Calculated properties

Crystal	Functional	Remark	Result
GaSb (110)/InGaSb2 (100) [zincblende (110)] heterointerface, coincidence cell 3	HSE06	this method missed its lab check	valence-band offset (GaSb minus InGaSb2) -0.09 eV; conduction-band offset (GaSb minus InGaSb2) 0.45 eV
La0.8Ta0.2O1.7 gate dielectric on GaN	r²SCAN with hybrid band edges	a learned potential made the glass; this method failed a lab check: barrier for electrons	conduction band offset (La0.8Ta0.2O1.7 minus GaN) 1.80 eV
TiZn3 deposited on Ga2AsSb (001)	r2SCAN	-	energy per unit interface area 0.68 J m-2
Cd (0001) coating on Hf-terminated HfB2 (0001)	r²SCAN+rVV10	-	W_sep 2.68 J m-2; effective work of adhesion min(W_sep, 2γ_metal) 0.92 J m-2; wetting angle 0 deg; interlayer distance at the interface 2.53 Å
Ta2AlC (0001)/Ba2NF (0001)	r²SCAN+rVV10 with HSE06 band edges	this method failed a lab check: a barrier's change between two metals on one substrate	barrier height ΦBn 1.24 eV; barrier height ΦBp 0.60 eV
Sc2S3 (001)/Y2O3 (110) heterointerface	r²SCAN+rVV10 with HSE06 band edges	-	valence-band offset (Sc2S3 minus Y2O3) 1.69 eV; conduction-band offset (Sc2S3 minus Y2O3) -2.06 eV
Fm-3m LaBi(100) on F-43m ZnSe(110)	r²SCAN+rVV10	-	shortest distance across the interface 2.81 Å; potential step due to the interface dipole -0.79 eV
Cr2AlC (0001)/YOF (0001)	r²SCAN+rVV10 with HSE06 band edges	this method failed a lab check: a barrier's change between two metals on one substrate	barrier height ΦBn 2.17 eV; barrier height ΦBp 4.49 eV